HgTeWO6 (space group P-421m), V substituting for Te, 1 in 4 by GGA-PBE => doped-site bond distance d_avg, averaged over the 4 nearest neighbours 1.835 Å, ΔV/V (per-atom volumes) 4.293 %
Li₂PtH₄ (space group I4/mmm, tetragonal), In atom occupying a Pt lattice site, 1 in 4 by GGA-PBEsol => doped-site bond distance d_avg, averaged over the 4 nearest neighbours 1.773 Å, ΔV/V (per-atom volumes) 7.485 %